DFT results

crystal  system  functional  remark  C_Q(¹¹⁵In) [MHz]
amorphous InGaZnO4 of low density (5.24 g/cm³)  In atom (bonded to 6 O; 3.83 Å from the defect) at an O vacancy holding two H (charge 0; as two H on metals; the missing O was bonded to 2 Ga and 1 Zn; nearest metals Ga at 1.9 Å, Zn at 2.1 Å, Ga at 2.2 Å, In at 3.4 Å and Ga at 3.7 Å)  LAK on r2SCAN geometries  such values missed their lab check, which had only other elements; a learned potential made the glass; the sign means little, as η is near 1  192